First-principles data

r2SCAN+D3(BJ) gives P2OS2 in #36 (using the As2OS2 cell parameters) a lowest zone-centre optic mode frequency (negative when imaginary) of 53.56 cm^-1.
HISS predicts that LiFeI4 in #82 (remark: not the ground state) has a lowest zone-centre optic mode frequency (negative when imaginary) of 24.99 cm^-1.
PBEsol gives In2GaAl2Sb5 in #160 a lowest zone-centre optic mode frequency (negative when imaginary) of 27.58 cm^-1.
B1WC gives lithium tetraselenophosphate in #215 a lowest zone-centre optic mode frequency (negative when imaginary) of 57.95 cm^-1.